First-principles data

Within r2SCAN+rVV10, a 5-layer stack of GaS in AbbA BccB CaaC AbbA BccB stacking (sites lettered from the bottom, anions in capitals) (remark: not checked against measurements) is found to have a valence band edge E_v at the zone centre relative to the vacuum above the top surface of -5.939 eV, a share of the VBM partial charge density in layer 1 from the bottom of 7 %, a share of the VBM partial charge density in layer 2 from the bottom of 23 %, a share of the VBM partial charge density in layer 3 from the bottom of 34 %, a share of the VBM partial charge density in layer 4 from the bottom of 27 % and a share of the VBM partial charge density in layer 5 from the bottom of 9 %.